DFT results

| crystal | symmetry | system | observed | functional | formation energy per atom [eV atom⁻¹] |
|---|---|---|---|---|---|
| Er2MgGa2 | P4/mbm, no. 127 | - | - | r2SCAN | -0.62 |
| AlSiP | P3m1, no. 156 | non-spin-polarized | - | r2SCAN | -0.47 |
| In(SeO3)(OH) | P-1, no. 2 | - | - | r2SCAN+rVV10 | -1.31 |
| LaInO | P4/nmm, no. 129 | - | - | r2SCAN | -2.24 |
| Th3Ge2 | P4/mbm, no. 127 | - | - | r2SCAN | -0.75 |
| SrAl3Si | I4mm, no. 107 | - | - | r2SCAN | -0.26 |
| CaHI | P4/nmm | - | - | r2SCAN+rVV10 | -1.31 |
| rocksalt GeTe | - | - | GeTe (R3m): formation enthalpy -7.8 kcal/mol (298 K) | r2SCAN+D4 | -0.01 |
| Ca2YNbO6 | P21/c | - | - | r2SCAN | -3.39 |
| ScZr3Sb2 | I4mm, no. 107 | - | - | r2SCAN | -0.79 |
| Y3Cu4Si4 | Immm | - | - | r2SCAN | -0.68 |
| Ba2CuO2Se | P4/mmm, no. 123 | - | - | r2SCAN | -2.03 |